formula, case, method, "fluorine-zinc distance in the transition-state geometry, for the bond that forms [Å]", "sulfur-oxygen distance in the transition-state geometry, for the bond that forms [Å]", S-F separation at the saddle point (bond broken in the reaction) [Å], lower bound on the imaginary frequency of the transition state [cm⁻¹]
bare wurtzite ZnO(10-10), "ligand transfer O* + SOF2 → O-SOF* + F*, which hands F to a top Zn atom (originally bonded to 3 O), 1.34 nm² cell", r2SCAN+rVV10, 2.04, 1.86, 1.91, 120